trigonal SrSiTeO6 (P312), (2-1-12) slab
functional: DFT-r2SCAN
surface energy: 1.03 J/m2

Zn2Fe3CrO8 (R-3m), (11-23) surface
functional: r²SCAN+U
surface energy: 1.60 J/m2